Computed values

Ti-doped wurtzite GaN with Ti on 18.8% of cation sites and charge-compensating vacancies on 6.25% of cation sites (stress-free, one Ga₃₆Ti₉N₄₈ SQS, homogeneous ferroelectric reversal along the path through the layered-hexagonal nonpolar reference) was studied in r²SCAN+rVV10 (remark: not checked against measurements), where its activation barrier for ferroelectric switching equals 274.5 meV per formula unit, its energy of the polarization-reversed state with respect to the starting state, for a fixed dopant arrangement equals 25.6 meV per formula unit and its spontaneous polarisation along c, taken as half the switched charge equals 130.4 μC cm⁻².
Y,Nb-codoped polar orthorhombic ZrO₂ (Pca2₁) with 12.5% Y and 12.5% Nb on the cation sites (zero stress, single Zr₂₄Y₄Nb₄O₆₄ SQS cell, homogeneous polarization switching with polar and spacer layers interchanged) was studied in r²SCAN+rVV10 (remark: not checked against measurements), where its activation barrier for ferroelectric switching equals 23.3 meV per formula unit, its energy of the polarization-reversed state with respect to the starting state, for a fixed dopant arrangement equals -5.5 meV per formula unit and its spontaneous polarisation along c, taken as half the switched charge equals 52.0 μC cm⁻².